## NaCl-type gallium nitride, biaxially strained by -1.5% in the (001) plane
HSE06@PBE results
theoretical minimum direct energy gap: 3.416 eV
experimental value: unstrained GaN (2H, P63mc): band gap = 3.4 eV

## CaZrPt4 (space group F-43m)
PET-OMat-S (machine-learned potential) results
Voigt–Reuss–Hill shear modulus: 69.04 GPa
isotropic Young's modulus in the Voigt–Reuss–Hill (VRH) scheme: 182.0 GPa
elastic tensor component C11: 242.8 GPa
elastic tensor component C12: 128.9 GPa
elastic tensor component C44: 78.52 GPa

## Al3AsBi2 (space group P3m1, trigonal)
DFT-LDA results
remark: without LO-TO splitting
maximum zone-center phonon frequency (no LO-TO splitting): 352 1/cm

## NbSi4C5 (space group P3m1)
DFT (PBE) results
average volume per atom: 11.3 Å3/atom